Simulation summary

At the DFT-HSE06 level, Ge₄In₃O₁₄Y [No. 166] shows a calculated smallest valence-to-conduction band gap at the same k-point of 3.568 eV. According to PBE0-1/3, Hg3MgSTe3 [R3m] has a calculated smallest valence-to-conduction band gap at the same k-point of 1.200 eV. According to WC, Cd₂Pb₄Se₃Te₃ [No. 8] (P = 1.5 GPa) has a calculated smallest valence-to-conduction band gap at the same k-point of 0.737 eV. At the HSEsol level, CaMg₅Se₆ [No. 12] (+1.6% isotropic strain within the (100) plane) shows a calculated smallest valence-to-conduction band gap at the same k-point of 3.037 eV. At the LDA (VWN) level, a freestanding sheet of MoS₃TeW (in-plane εxx = εyy = +3.2%) shows a calculated smallest valence-to-conduction band gap at the same k-point of 1.172 eV. According to rSCAN, Ba₃Ge₂O₆Sr [No. 164] (+1% isotropic strain within the (101̄0) plane) has a calculated smallest valence-to-conduction band gap at the same k-point of 2.510 eV. At the r²SCAN+D3(BJ)-ATM level, CaHfNa₂Te₄ [No. 10] shows a calculated smallest valence-to-conduction band gap at the same k-point of 0.530 eV. According to evGW0@PBEsol, Cs2BaSrTe2F2 [P4mm] (at 4.5 GPa) has a calculated smallest valence-to-conduction band gap at the same k-point of 2.438 eV. At the DFT-HSE06 level, AsCuLiRb [No. 11] (+2% isotropic strain within the (001) plane) shows a calculated smallest valence-to-conduction band gap at the same k-point of 1.648 eV, an E_strained − E_unstrained of 3.044 meV per atom and an average in-plane stress (tensile positive) of 0.817 GPa. At the DFT (LDA) level, CS₂ [No. 64] (P = 2 GPa) shows a calculated smallest valence-to-conduction band gap at the same k-point of 1.880 eV. According to HSE06+D3(BJ), C9H5N [P-1] (at 3 GPa) (remark: doubtful: the cell isn't fully relaxed) has a calculated smallest valence-to-conduction band gap at the same k-point of 3.858 eV and a harmonic average of the effective mass of holes over crystal directions of 2.603 m0. At the DFT-r2SCAN level, SrCaMgPAs [Cmc21] shows a calculated smallest valence-to-conduction band gap at the same k-point of 1.715 eV.